compound  case  functional  remark  total intrinsic atomic orbital charge on the outer waters [e]
aqueous [TeOF3(OH)]²⁻ ion  square pyramidal, singlet  ωB97M-V/SMD//B3LYP-D4 with 12 explicit outer waters  -  -0.54
[Fe(C6H12NO4)(H2O)2]²⁺ complex in water  octahedral, sextet, ligand bound by 2 alcohol OH, 1 amine N and 1 carboxyl O, protonated at coordinated alcohol O ×2; ligand, in any protonation state: bicinate  ωB97M-V/SMD//B3LYP-D4 with 12 explicit outer waters  -  0.58
neutral complex [Ru(C2H3O2)(OH)(H2O)4] in water  octahedral, singlet, ligand bound by 1 carboxyl O; ligand, in any protonation state: acetate  ωB97M-V/SMD//B3LYP-D4 with 12 explicit outer waters  -  -0.06
aqueous [Ge(H3SiO4)(H2O)2]⁺  trigonal pyramidal, singlet, ligand bound by 1 O, protonated at O ×3; ligand, in any protonation state: silicate  ωB97M-V/SMD//B3LYP-D4 with 12 explicit outer waters  a structure keeps a stray imaginary mode  0.47